Calculated properties

PBEsol predicts that Si: the Si(001) surface with 3 Al and 1 O added, structure cd44dc has an E − E_initial of -0.80 eV.